- m-hafnium oxide, vacancy–tungsten defect pair (V_{Hf}–W_{Hf}), net spin 0 μB at charge 0 and 1 μB at charge -1: HSE06 (remark: one charge is never the lowest (negative U); the host also self-traps holes; such energies were too low in their lab check) optical ionization energy (vertical) for hole detrapping from charge 0 4.63 eV